{"formula": "polar orthorhombic ZrO₂ (space group 29) with cation-site Ca at 3.12% and compensating O vacancies on 1.56% of the O sublattice", "case": "biaxially strained (0%) (111) film, single Zr₃₁CaO₆₃ SQS, coherent polarization reversal through the tetragonal structure", "xc": "DFT (r2SCAN)", "remark": "the same calculation in r2SCAN+rVV10 missed its lab check; real films switch at far lower fields", "intrinsic switching field from the maximum slope of the energy path, forward [MV/cm]": 8.1, "intrinsic coercive field from the maximum slope of the switching path, backward [MV/cm]": 6.0}
{"formula": "polar orthorhombic (Pca21) ZrO2 with Ba on 3.12% of the cation sites and compensating vacancies on 1.56% of the O sites", "case": "(111) film at -3% biaxial strain, one quasi-random Zr31BaO63 cell, uniform polarization reversal with oxygen crossing the cation planes, through Pbcm", "xc": "DFT-PBEsol", "remark": "the same calculation in r2SCAN+rVV10 missed its lab check; real films switch at far lower fields", "intrinsic switching field from the maximum slope of the energy path, forward [MV/cm]": 13.3, "intrinsic coercive field from the maximum slope of the switching path, backward [MV/cm]": 15.9}
{"formula": "wurtzite Al0.83Sc0.17N with Gd on 4.17% of the cation sites", "case": "stress-free, one quasi-random Al38Sc8Gd2N48 cell, uniform polarization reversal through the layered hexagonal structure", "xc": "r2SCAN+rVV10", "remark": "this method missed its lab check; real films switch at far lower fields", "intrinsic switching field from the maximum slope of the energy path, forward [MV/cm]": 22.2, "intrinsic coercive field from the maximum slope of the switching path, backward [MV/cm]": 22.2}
{"formula": "wurtzite-type AlN with zinc substituted on 8.33% and hafnium on 8.33% of the cation sites", "case": "0 GPa, one Al₄₀Zn₄Hf₄N₄₈ quasirandom supercell, spatially uniform +P to −P switching through P6_3/mmc", "xc": "r2SCAN+rVV10", "remark": "this method missed its lab check; real films switch at far lower fields", "intrinsic switching field from the maximum slope of the energy path, forward [MV/cm]": 24.5, "intrinsic coercive field from the maximum slope of the switching path, backward [MV/cm]": 24.2}
{"formula": "Ge-substituted Pca2₁ ZrO₂, 3.12% of cation sites", "case": "no applied stress, one quasirandom Zr₃₁GeO₆₄ supercell, single-domain homogeneous reversal, Pbcm-mediated, O crossing from one side of the cation planes to the other", "xc": "r2SCAN+rVV10", "remark": "this method missed its lab check; real films switch at far lower fields", "intrinsic switching field from the maximum slope of the energy path, forward [MV/cm]": 14.5, "intrinsic coercive field from the maximum slope of the switching path, backward [MV/cm]": 14.5}
{"formula": "w-AlN:Ga with Ga at 33.3% of cation sites", "case": "0 GPa, one Al₃₂Ga₁₆N₄₈ quasirandom supercell, spatially uniform +P to −P switching through P6_3/mmc", "xc": "r2SCAN+rVV10", "remark": "this method missed its lab check; real films switch at far lower fields", "intrinsic switching field from the maximum slope of the energy path, forward [MV/cm]": 39.8, "intrinsic coercive field from the maximum slope of the switching path, backward [MV/cm]": 39.9}
{"formula": "polar orthorhombic (Pca21) ZrO2 with Al on 3.12% of the cation sites, Y on 3.12% of the cation sites and compensating vacancies on 1.56% of the O sites", "case": "stress-free, one quasi-random Zr30AlYO63 cell, uniform polarization reversal through the tetragonal structure", "xc": "r2SCAN+rVV10", "remark": "this method missed its lab check; real films switch at far lower fields", "intrinsic switching field from the maximum slope of the energy path, forward [MV/cm]": 7.8, "intrinsic coercive field from the maximum slope of the switching path, backward [MV/cm]": 7.1}
{"formula": "w-AlN:Er with Er at 50% of cation sites", "case": "0 GPa, one Al₂₄Er₂₄N₄₈ quasirandom supercell, spatially uniform +P to −P switching through P6_3/mmc", "xc": "DFT (LDA)", "remark": "the same calculation in r2SCAN+rVV10 missed its lab check; real films switch at far lower fields", "intrinsic switching field from the maximum slope of the energy path, forward [MV/cm]": 11.4, "intrinsic coercive field from the maximum slope of the switching path, backward [MV/cm]": 11.7}